First-principles data

Formula; Case; Theory; Result
wurtzite GaN; In_Ga, in the growth regime where the defect forms most readily; r²SCAN with HSE06 band edges; defect formation enthalpy with the Fermi energy at midgap 1.31 eV
8H-ZnS; H_i; r²SCAN with HSE06 band edges; "(-1/+1) CTL above the VBM 2.16 eV; (-1/+1) CTL below the CBM 1.23 eV"